The fluorine interstitial (F_i) in iridium monosilicide (IrSi) (No. 62) (lowest-energy site, F referenced to gas-phase F2) was studied in RPBE on rescaled r2SCAN geometries (remark: not checked against measurements), where its solution energy E_sol excluding zero-point energy equals 0.90 eV and its impurity solution energy after r2SCAN zero-point correction equals 0.93 eV.